hexagonal Ca2Ni3Zn [No. 194]; DFT-r2SCAN; interband contribution to ε2 at 3 eV: 10; interband contribution to ε2 at 5 eV: 4.7
monoclinic CaS4SrY2 [No. 10]; DFT-r2SCAN; 46 component of the elastic stiffness tensor in Voigt notation: 22.0 GPa
tetragonal KLaO4Zr [No. 113]; DFT-r2SCAN; E_form: -3.32 eV per atom
NdC6N9 [Cmcm]; DFT-r2SCAN; compression modulus: 32 GPa